Simulation summary

According to r2SCAN+rVV10, RbOsCl$_6$ (space group F-43m, no. 216) has a D$_{calc}$ of 3.47 g/cm3, a decomposition energy (negative if stable) of 25 meV per atom and an E$_{coh}$ per atom of 3.31 eV per atom.

At the DFT-r2SCAN level, ScCr2AsO8 (space group Imm2) shows a D$_{calc}$ of 4.89 g/cm3, a decomposition energy (negative if stable) of 113 meV per atom, an E$_{coh}$ per atom of 5.27 eV per atom and a density of states at the Fermi level of 0.29 per eV per atom.

According to DFT-r2SCAN, Ca2CdSb2 (space group Cmc21) has a D$_{calc}$ of 4.83 g/cm3, a decomposition energy (negative if stable) of -40 meV per atom and an E$_{coh}$ per atom of 3.03 eV per atom.

At the r2SCAN+rVV10 level, CoSO$_3$·H$_2$O (space group P2$_1$/c, no. 14) shows a D$_{calc}$ of 3.25 g/cm3, a decomposition energy (negative if stable) of 104 meV per atom and an E$_{coh}$ per atom of 4.19 eV per atom.

According to r2SCAN+rVV10, CsCaBr2Cl (space group P4/mmm) has a D$_{calc}$ of 3.55 g/cm3, a decomposition energy (negative if stable) of 3 meV per atom and an E$_{coh}$ per atom of 3.85 eV per atom.

According to DFT-PBE, Sc$_3$V$_2$Si$_4$ (space group P2$_1$/c, no. 14) has a D$_{calc}$ of 3.98 g/cm3, an E$_{coh}$ per atom of 5.30 eV per atom and a density of states at the Fermi level of 0.76 per eV per atom.

According to r2SCAN+U, NaMgMoF$_6$ (space group P4$_2$nm, no. 102) has a D$_{calc}$ of 3.73 g/cm3 and a decomposition energy (negative if stable) of 0 meV per atom.

According to DFT-r2SCAN, Cu2Be3S4 (space group P-4m2) has a D$_{calc}$ of 3.62 g/cm3, a decomposition energy (negative if stable) of 110 meV per atom and an E$_{coh}$ per atom of 4.22 eV per atom.

According to r2SCAN+U, Zn$_3$Fe$_3$O$_8$ (space group C2/m, no. 12) has a D$_{calc}$ of 5.45 g/cm3, a decomposition energy (negative if stable) of 37 meV per atom and a density of states at the Fermi level of 0.15 per eV per atom.

At the DFT-r2SCAN level, K2NiF4-type SrLaCoO$_4$ (space group I4mm, no. 107) shows a D$_{calc}$ of 6.40 g/cm3 and an E$_{coh}$ per atom of 5.79 eV per atom.

According to DFT-r2SCAN, Au$_4$Sn$_5$ (space group P6$_3$/mmc, no. 194) has a D$_{calc}$ of 10.70 g/cm3, a decomposition energy (negative if stable) of 21 meV per atom, an E$_{coh}$ per atom of 3.43 eV per atom and a density of states at the Fermi level of 0.38 per eV per atom.

According to DFT-r2SCAN, U$_2$SiB (space group Pmn2$_1$, no. 31) has a D$_{calc}$ of 12.89 g/cm3, an E$_{coh}$ per atom of 5.72 eV per atom and a density of states at the Fermi level of 1.21 per eV per atom.